A neutral missing Zn atom (site 2 of 2) in CdHgZn₂Se₄ (Pm, monoclinic) (32-atom supercell, referenced to the pure elements) was studied in SevenNet-0+D3(BJ) (machine-learned potential), where its E_f equals 2.09 eV. Neutral H in an interstitial position in rhombohedral scandium fluoride (R3̄c, rhombohedral) (supercell size: 32 atoms) was studied in r2SCAN-L, where its total spin moment per cell equals 1 μ_B and its largest on-site spin moment equals 0.381 μ_B. Within HSE12s, HfTi₅Nb₂N₈ (I4/mmm, tetragonal) is found to have an electronic DOS in a window of about ±0.4 eV centered on the Fermi energy of 0.352 states/eV per atom. Within HSE03, the (101) facet of Ru₄FeGa₅ (P4/mmm, tetragonal) (11.7 Å thick film) is found to have an electronic DOS in a window of about ±0.2 eV centered on the Fermi energy of 0.374 states/eV per atom, a spin polarisation near the Fermi level of -12.60 % and a largest on-site spin moment of 3.015 μ_B.